Calculated properties

| Compound | Symmetry | Functional | Shear modulus [GPa] | Young's modulus [GPa] | expt. |
|---|---|---|---|---|---|
| YTaSi | P4/nmm | DFT (r2SCAN) | 62 | 157 | - |
| Li2(NH3)8Te2 | P-1 | r2SCAN+rVV10 | 5 | 14 | - |
| double perovskite Sr2ScTaO6 | P21/c | DFT (r2SCAN) | 91 | 231 | - |
| ZnCoFe4O8 | R3m | r2SCAN+U | 73 | 193 | Co0.5Zn0.5Fe2O4 (alloy, Fd-3m): Young's modulus = 164 GPa (polycrystal, sintered, measured density 5.19 g/cm3) |